{"formula": "monolayer SnGeSe2 in the SnS structure, Ge and Se on top, Sn and Se at the bottom", "case": "fixed-cell uniform switching path, s the path length in the coordinates of every atom", "xc": "r²SCAN+rVV10", "remark": "not checked against measurements", "metal-atom polar displacement along the armchair axis (s = 0.18 Å) [angstrom]": 0.42, "metal-atom polar displacement along the armchair axis (s = 0.4 Å) [angstrom]": 0.27, "metal-atom polar displacement along the armchair axis (s = 0.64 Å) [angstrom]": 0.11, "metal-atom polar displacement along the armchair axis (s = 0.84 Å) [angstrom]": 0.14, "metal-atom polar displacement along the armchair axis (s = 1.02 Å) [angstrom]": 0.09, "metal-atom polar displacement along the armchair axis (s = 1.25 Å) [angstrom]": -0.09}